amorphous SiO2 with 4.1 OH per nm², reaction OH* + pyrrole → NC4H4* + H2O, 1.45 nm² cell by HSE06-D3(BJ)//r2SCAN+rVV10 (remark: r2SCAN+rVV10 missed its lab check on barriers; an approximate top, which may be no true saddle; one patch of a glass that a learned potential made; the adsorbed and transition states count from slightly different forms of the surface; the slab has a lower form) => activation barrier from the adsorbed state 1.79 eV
Ti-doped polar orthorhombic ZrO2 (Pca2₁) with Ti on 6.25% of cation sites, clamped to the polar phase's (001) plane at -1% biaxial strain, in its own lowest orientation, one quasi-random Zr30Ti2O64 cell by DFT-PBEsol (remark: not checked against measurements) => min(a_pc, b_pc, c_pc) 4.980 angstrom, intermediate-length cell edge in the pseudocubic setting 5.087 angstrom, longest edge of the pseudocubic cell 5.196 angstrom
underdense amorphous InGaZnO4 of density 4.75 g/cm³, Ga atom (bonded to 4 O; 3.25 Å from the defect) at an O vacancy holding one H (charge +1; as H on metal; the missing O was bonded to 3 In; nearest metals In at 2.0 Å, In at 2.2 Å, In at 2.3 Å, Ga at 3.2 Å and Zn at 3.6 Å) by DFT (r2SCAN) (remark: such values missed their lab check; a learned potential made the glass) => C_Q (e²qQ/h) of ⁷¹Ga 17.9 MHz, EFG asymmetry parameter η 0.71
Al3Zr in I4/mmm, randomly placed interstitial O atoms, D023 structure, 12.0 per 100 lattice sites by DFT-PBEsol => typical O–O nearest-neighbor distance 2.65 angstrom, typical d_NN(O→Zr) 2.21 angstrom, typical d_NN(O→Al) 1.84 angstrom, typical Zr–Zr nearest-neighbor distance 3.91 angstrom, typical d_NN(Zr→Al) 2.80 angstrom, typical Al–Al nearest-neighbor distance 2.85 angstrom
a-GaZnO (Ga:Zn = 1:5), O atom (bonded to 1 Ga and 3 Zn; to 1 Ga and 2 Zn without the defect; 3.06 Å from the defect) at interstitial H (charge -1; as a hydroxyl; nearest metals Zn at 2.5 Å, Zn at 2.6 Å, Zn at 2.7 Å, Zn at 3.0 Å and Zn at 3.0 Å) by DFT (r2SCAN) (remark: not checked against measurements; a learned potential made the glass; it may ionize in a larger cell; metals trap two of the electrons, and in HSE06 such forms are almost never as stable as charge +1; without the cell's charged background, about 0.2 eV higher per unit of positive charge; with the core hole its sign may differ) => O 1s BE shift (initial state only) vs. mean O BE of the defect-free film 0.09 eV, initial-state O 1s core-level binding energy shift relative to the same atom in the defect-free structure 0.59 eV
gaseous carbonyl sulfide (COS), S atom (bonded to C), isolated molecule by RPBE ΔSCF on r2SCAN+rVV10 geometries => E_B(S 2p3/2) (E_vac = 0, calibrated to one experimental line) 170.58 eV, sulfur 2p3/2 core-electron binding energy shift (ΔCEBE) from S bonded to 2 H in gaseous H2S 0.38 eV
isolated neutral H–C atom pair, lowest electronic state found, classical scattering by the repulsive part of the potential, C striking H at rest, by laboratory energy by scalar-relativistic r2SCAN (remark: not checked against measurements) => S_n at 1292 eV 68.9 eV Å², S_n at 3875 eV 70.8 eV Å², S_n at 12916 eV 51.4 eV Å²
hydroxylated α-Al2O3(0001) surface with 15.3 bridging OH groups per nm², Al atom (in AlHO; bonded to O, and to 3 O of the surface) of the adsorbed product of the step (O)2AlMe* + H2O → (O)2Al(OH)* + CH4 (earlier: AlMe3 monomer binds at O-H and loses Me as CH4, then the grafted group loses Me as CH4 to another O-H), coverage 0.73 per nm² by PBEsol ΔSCF on r2SCAN+rVV10 geometries (remark: its lab check passed, but had no case like this; the product may have lower forms) => Al 2p3/2 relative binding energy (substrate line set to zero) 0.35 eV
initially unpassivated, dimerized germanium (100) in the buckled p(2×2) structure, after adsorbing 9.4 oxygen atoms per nm², reaction O(g) → O(surface), 1.28 nm² cell by RPBE//r2SCAN+rVV10 (remark: r2SCAN+rVV10 missed its lab check on metals; a rebuilt layer, which a real surface needn't reach) => mean reaction energy between zero coverage and this coverage -5.26 eV
Si(100)-(2×1) with two H per dimer, one on each dimer atom, reaction Si-H* + Ru(cymene)(chd) → Si-Ru(cymene)(chd·H)* (Ru(cymene)(chd) = (1,3-cyclohexadiene)(p-cymene)ruthenium), 1.18 nm² cell by rev-vdW-DF2//r2SCAN+rVV10 (remark: not checked against measurements; the path runs on past a lower product) => adsorbed-product state energy with respect to the isolated reactants -0.59 eV
TiO2 with a rutile-type crystal structure, (100) film strained 50% of the way to the lattice of RuO2, space group Pnn2, the ideal rutile cell's axes by DFT-PBEsol (remark: not checked against measurements; functionals disagree on how polar it is; undoped rutile TiO2 comes out much too soft) => average Ti polar off-centering along a 0.000 angstrom, avg. Ti polar shift ∥ b 0.000 angstrom, c component of the average Ti polar displacement 0.114 angstrom
Al-substituted polar orthorhombic Hf0.5Zr0.5O2 with Al on 6.25% of cation sites, having compensating vacancies on 1.56% and uncompensated vacancies on 1.56% of its O sites, stress-free, one quasi-random Hf15Zr15Al2O62 cell by DFT (LDA) (remark: not checked against measurements) => mean static relative permittivity at constant strain 24.0, average high-frequency dielectric constant ε_∞ 5.51, clamped static relative permittivity along a (long axis) 20.6, constant-strain static dielectric constant, b-axis component 25.2, polar-axis (c) static dielectric constant, strain-clamped 26.2
amorphous Si3N4 surface with 4.3 NH2 nm⁻² and 4.3 NH nm⁻², reaction N-H* + MoO2Cl2 → N-MoO2Cl* + HCl at a full inhibitor layer of benzoic acid (bound by PhCOOH + NH2* → C7H5O2* + NH3; 4.3 per nm²), 1.16 nm² cell, gas at 10 Pa by transition-state theory on HSE06-D3(BJ)//r2SCAN+rVV10 (remark: not checked against measurements; an unconfirmed saddle; its edge-sharing tetrahedra may be unusually reactive; one patch of a glass that a learned potential made; the slab has a lower form; with estimated vibrations) => Arrhenius activation energy of the reaction from the adsorbed state at 400 °C 2.38 eV, decadic logarithm of the rate coefficient in s⁻¹ for reaction out of the adsorbed state at 400 °C -5.5, log10 of the reactive sticking probability at 400 °C -19.2
gaseous Ti(NMe2)2, name: bis(dimethylamido)titanium by ωB97M-V without VV10//ωB97X-D3(BJ) (remark: not checked against measurements) => orientationally averaged static electronic polarizability 20.0 Å3
the gas-phase dissociative ionization e⁻ + Co(SiCl3) → Co + SiCl3⁺ + 2 e⁻ by PBE0-D3(BJ)//ωB97X-D3(BJ) (remark: not checked against measurements) => 0 K thermochemical threshold energy 10.54 eV
Au in Fm-3m, Os substituting for Au at the unstable stacking fault for 1/6[11-2] slip on (111) by DFT (r2SCAN) => Bader charge of Os at the site nearest the fault plane 0.34 e, nearest-neighbour distance of Os at the site closest to the fault plane 2.799 angstrom, Q_Bader(Os), far from the fault 0.31 e, distance between Os and its closest neighboring atom, far from the fault 2.864 angstrom, relaxation volume far from the fault -3.3 Å3